Within PBEsol, Ga3P2As (I-4m2) (remark: without LO-TO splitting) is found to have a highest-frequency Γ mode without LO–TO splitting of 363 cm⁻¹.